Calculated properties

CaAg2SnF8 in P2/m
functional: r2SCAN meta-GGA
formation energy: -2.54 eV per atom

CrHfN2 (chromium hafnium nitride) in I41/amd
functional: r2SCAN meta-GGA
formation energy: -1.35 eV per atom

LaY2Pd2AgIn3 in Amm2
functional: r2SCAN meta-GGA
formation energy: -0.76 eV per atom

MnNi5Sb in P4/mmm
functional: r2SCAN meta-GGA
formation energy: -0.09 eV per atom